A (101)-oriented film of BaRu₂As₂ (~8 Å thick, indexed on the ordered crystal's axes) was studied in WC, where its mean density of states in a window of roughly ±0.2 eV centred on EF equals 0.950 states/eV per atom. monoclinic Li₂HgSnS₃Te (Cm, monoclinic) was studied in DFT-PBEsol, where its shear modulus (VRH average) equals 14.30 GPa, its Hill Young's modulus EH equals 37.92 GPa, its frequency of the highest optical mode at Γ in the computed cell equals 384.0 cm-1, its νH equals 0.326, its aggregate compressional wave velocity VP equals 3.415 km/s and its polycrystalline transverse sound velocity equals 1.736 km/s. Within SOGGA, Mo substituting for Ti in TiV7 (R-3m) (1 in 4) is found to have a mean density of states in a window of roughly ±0.4 eV centred on EF of 1.587 states/eV per atom. Within rev-vdW-DF2, an ultrathin sheet of rhombohedral InVCGe (R3m, rhombohedral) (2-layer) is found to have a mean NN distance of 2.320 Å, a geometric thickness (center to center of the outermost atoms) of 13.19 Å and an average layer-to-layer distance of 8.238 Å. monoclinic ordered CuIn₀.₅Al₀.₅SSe (C2, monoclinic) was studied in DFT (r2SCAN), where its atomic volume equals 21 Å^3/atom. P incorporated on the S sublattice (site 2 of 4) in trigonal Bi₅SbS₄Te₅ (P3m1, trigonal) (with 8.33% phosphorus) was studied in r2SCAN+D3(BJ), where its a equals 4.200 Å, its cell length c equals 29.46 Å, its average of the 3 shortest interatomic distances from the doping site equals 2.743 Å and its relative change in volume per atom equals -1.289 %. tetragonal Ca₄BiTe₂Br (I4/mmm, tetragonal) was studied in HISS+SOC (remark: doubtful), where its hole eff. mass (directional harmonic avg.) equals 0.464 m0. monoclinic Ta₄Ti₂SnPb (C2, monoclinic) was studied in DFT-PBEsol, where its mean density of states in a window of roughly ±0.4 eV centred on EF equals 1.132 states/eV per atom and its Ti₆SnPb–Ta₆SnPb mixing energy (F4132 endmembers as reference) equals 12.92 meV atom⁻¹. An ultrathin sheet of monoclinic HfSTe (P2₁/m, monoclinic) (1 layer thick) was studied in r2SCAN+D3(BJ), where its calculated energy band gap equals 0.2 eV. The (100) surface of TaSn2 (Fddd) (7.0 Å film) was studied in PET-MAD-S 1.6 (machine-learned potential), where its surface formation energy equals 1.4 J/m2. Neutral Ni on the Al site (next to 6 Al, 4 Co, 2 Ni and 2 Ru) in orthorhombic Ru₂Co₃NiAl₆ (Pmmm, orthorhombic) (24-atom supercell) was studied in PBEsol+DMFT, where its highest long-lived on-site d-electron moment in the paramagnetic (PM) phase equals 0.266 μ_B and its largest instantaneous d-shell moment m_inst equals 1.379 μ_B. Si incorporated on the Sb sublattice in cubic Ba₂MgSbO₆ (Fm3̄m, cubic) (site fraction 1/4) was studied in hybrid DFT (HSE06) (remark: doubtful: the average over energy may be far from the value at the Fermi level itself, and can even change the other way), where its mean density of states in a window of roughly ±0.4 eV centred on EF equals 0.485 states/eV per atom. Within DFT (LDA), Sn incorporated on the Ga sublattice (site 2 of 2) in orthorhombic ordered Ga₀.₇₅Al₀.₂₅P₀.₅Sb₀.₅ (Cmm2, orthorhombic) (site fraction 1/12) (remark: doubtful: it includes the strain energy of another functional's geometry) is found to have an energy of substitution of 1.1 eV. Within AM05, a neutral S vacancy (2-fold site) in MnBi2GeS6 (R3) (30-atom cell) (remark: not the ground state; doubtful: the cells may differ in a second way, such as a distortion that only some of them made, so their differences needn't come from the stated change) is found to have a total spin moment per cell of 13 μ_B and a largest atomic spin magnetic moment of 4.105 μ_B. Within DFT (r2SCAN), rhombohedral ordered In₀.₄Ga₀.₆P₀.₆As₀.₄ (R3m, rhombohedral) is found to have a calculated largest energy gap near the Fermi level of 0.587 eV and a calculated HOMO-LUMO energy gap ΔEHL of 0.587 eV. Within DFT (r2SCAN), Hf3Se4 (C2/m) is found to have an a of 14.24 Å, a unit-cell parameter b of 3.633 Å, a cell length c of 6.675 Å, a mass density of 9.205 g/cc, a mean NN distance of 2.674 Å and a β angle of the conventional unit cell of 117.2 degrees.